r2SCAN meta-GGA predicts that Dy4PbSb3 (dysprosium lead antimonide) (Pm-3m, No. 221) (remark: 4f moments left out) has a net spin moment of 0.00 μ_B/atom.
r2SCAN meta-GGA gives TmHF2 (P-3m1, No. 164) (remark: 4f moments left out) a net spin moment of 0.00 μ_B/atom.